Simulation summary

[transition-state theory on ωB97M-V//r2SCAN+rVV10] non-crystalline SiO₂ with 4.1 surface OH groups per square nanometer, reaction C4H11O3Si* + H* → Si(nBu)(OH)3 at a full inhibitor layer of butyltrihydroxysilane (bound by Si(nBu)(OH)3 + H* → SiC4H11O2* + H2O; 2.8 per nm²), in-plane cell area 1.45 nm² (remark: r2SCAN+rVV10 missed its lab check on layers' densities and losses; a higher saddle may lie on the way; one patch of a glass that a learned potential made; the saddle covers only part of the step; the slab has a lower form): Arrhenius activation energy of the forward reaction (250 °C) = 1.77 eV, log10 of the rate constant of the forward reaction in s⁻¹ (250 °C) = -3.2, log10 of the reverse rate constant in s⁻¹ (250 °C) = 10.8
[transition-state theory on ωB97M-V//r2SCAN+rVV10] non-crystalline HfO₂ with 6.7 surface OH groups per square nanometer, reaction C3H7O* + H* → iPrOH at a full inhibitor layer of isopropanol (bound by iPrOH + OH* → C3H7O* + H2O; 5.0 per nm²), in-plane cell area 1.19 nm² (remark: r2SCAN+rVV10 missed its lab check on layers' densities and losses; one patch of a glass that a learned potential made): Arrhenius activation energy of the forward reaction (250 °C) = 0.55 eV, log10 of the rate constant of the forward reaction in s⁻¹ (250 °C) = 7.9, log10 of the reverse rate constant in s⁻¹ (250 °C) = 9.1, Arrhenius activation energy of desorption of the gaseous product (250 °C) = 1.00 eV, log10 of the rate constant of desorption of the gaseous product in s⁻¹ (250 °C) = 8.0
[transition-state theory on optB88-vdW//r2SCAN+rVV10] hydroxylated monoclinic ZrO2(-111), with 4.5 bridging OH per nm², reaction C4H9O2* + H* → C4H10O2 at a full inhibitor layer of butanal (bound by butanal + H* → C4H9O*; 3.0 per nm²), 1.33 nm² cell (remark: r2SCAN+rVV10 missed its lab check on layers' densities and losses; the reference surface relaxed to a lower form): Arrhenius activation energy of the forward reaction (250 °C) = 0.80 eV, log10 of the rate constant of the forward reaction in s⁻¹ (250 °C) = 4.7, log10 of the reverse rate constant in s⁻¹ (250 °C) = 11.2, Arrhenius activation energy of desorption of the gaseous product (250 °C) = 1.76 eV, log10 of the rate constant of desorption of the gaseous product in s⁻¹ (250 °C) = 1.8
[transition-state theory on ωB97M-V//r2SCAN+rVV10] amorphous Ta2O5 with 4.7 OH per nm², reaction C4H9S* → C4H8 + S* + H* at a full inhibitor layer of butanethiol (bound by BuSH + OH* → C4H9S* + H2O; 3.1 per nm²), 1.27 nm² cell (remark: r2SCAN+rVV10 missed its lab check on layers' densities and losses; one patch of a glass that a learned potential made; the slab has a lower form): Arrhenius activation energy of the forward reaction (250 °C) = 2.11 eV, log10 of the rate constant of the forward reaction in s⁻¹ (250 °C) = -7.2, log10 of the reverse rate constant in s⁻¹ (250 °C) = 4.9, Arrhenius activation energy of desorption of the gaseous product (250 °C) = 0.43 eV, log10 of the rate constant of desorption of the gaseous product in s⁻¹ (250 °C) = 12.1
[transition-state theory on rev-vdW-DF2//r2SCAN+rVV10] amorphous Al2O3 with 7.2 OH per nm², reaction C4H11O3Si* + H* → Si(nBu)(OH)3 at a full inhibitor layer of butyltrihydroxysilane (bound by Si(nBu)(OH)3 + OH* → SiC4H11O3* + H2O; 3.6 per nm²), 1.11 nm² cell (remark: r2SCAN+rVV10 missed its lab check on layers' densities and losses; one patch of a glass that a learned potential made; the slab has a lower form; with estimated vibrations): Arrhenius activation energy of the forward reaction (250 °C) = 0.85 eV, log10 of the rate constant of the forward reaction in s⁻¹ (250 °C) = 4.7, log10 of the reverse rate constant in s⁻¹ (250 °C) = 12.4, Arrhenius activation energy of desorption of the gaseous product (250 °C) = 1.81 eV, log10 of the rate constant of desorption of the gaseous product in s⁻¹ (250 °C) = 2.3
[transition-state theory on r2SCAN+rVV10] Cu native-oxide surrogate, Cu₂O(100) with 5.6 bridging OH per square nanometer, reaction C4H12NOSi* + H* → C4H13NOSi at a full inhibitor layer of bis(dimethylamino)dimethylsilane (bound by SiMe2(NMe2)2 + H* → SiC4H12N* + C2H7N; 1.4 per nm²), in-plane cell area 1.43 nm² (remark: this method missed its lab check on layers' densities and losses; a higher saddle may lie on the way; the saddle may be that of another motion): Arrhenius activation energy of the forward reaction (250 °C) = 1.94 eV, log10 of the prefactor of the forward reaction in s⁻¹ (250 °C) = 12.4, log10 of the rate constant of the forward reaction in s⁻¹ (250 °C) = -6.3, log10 of the reverse rate constant in s⁻¹ (250 °C) = 11.3
[transition-state theory on r2SCAN+rVV10] clean Mo(110), reaction CH3S* → CH3* + S* at a full inhibitor layer of methanethiol (bound by MeSH → CH3S* + ½ H2; 7.8 per nm²), in-plane cell area 1.54 nm² (remark: this method missed its lab check on layers' densities and losses): Arrhenius activation energy of the forward reaction (250 °C) = 0.68 eV, log10 of the prefactor of the forward reaction in s⁻¹ (250 °C) = 13.1, log10 of the rate constant of the forward reaction in s⁻¹ (250 °C) = 6.5, log10 of the forward rate per site in s⁻¹, ignoring the reverse reaction (250 °C) = 6.5
[transition-state theory on r2SCAN+rVV10] clean Ru(0001), reaction C2F3O2* → CF3* + CO2 at a full inhibitor layer of CF3COOH (bound by CF3COOH → C2O2F3* + ½ H2; 6.3 per nm²), in-plane cell area 1.57 nm² (remark: this method missed its lab check on layers' densities and losses; other bonds change too; with estimated vibrations): Arrhenius activation energy of the forward reaction (250 °C) = 2.01 eV, log10 of the prefactor of the forward reaction in s⁻¹ (250 °C) = 13.1, log10 of the rate constant of the forward reaction in s⁻¹ (250 °C) = -6.3, log10 of the reverse rate constant in s⁻¹ (250 °C) = 7.6